Computed values

When C13H18N2OS (Cc) is calculated with r2SCAN+rVV10, the elastic stiffness constant C11 is 20.8 GPa, the elastic stiffness constant C12 is 9.0 GPa, the elastic stiffness constant C13 is 6.2 GPa, the elastic stiffness constant C22 is 19.4 GPa, the elastic stiffness constant C23 is 5.2 GPa and the elastic stiffness constant C33 is 28.8 GPa.
We ran r2SCAN on Mg₂CuAg (No. 123) and found that its mean net atomic charge of Mg from Bader analysis is 1.55 e, its mean net atomic charge of Cu from Bader analysis is -1.66 e and its mean net atomic charge of Ag from Bader analysis is -1.44 e.
When Kurrol's salt (NaPO₃) (No. 14) is calculated with r2SCAN, the effective electron mass in the b direction is 0.52 mₑ, the electron effective mass perpendicular to the bc plane is 0.53 mₑ and the me*[001] is 0.54 mₑ.
We ran r2SCAN+rVV10 on KAgHgSe₂ (No. 12) and found that its mean atomic volume is 27.6 Å³ per atom.